Simulation summary

* Al2 Bi1 La3 O12 Sc2 (space group #81): PBEsol (remark: doubtful: the cell and its end members may not have kept one structure) formation energy referenced to the I4/m phases of La2ScAlO6 and Bi2ScAlO6 -0.416 meV per atom
* Al1 Bi1 La1 O6 Sc1 (space group #82): SevenNet-0 (machine-learned potential) formation energy referenced to the I4/m phases of La2ScAlO6 and Bi2ScAlO6 3.072 meV per atom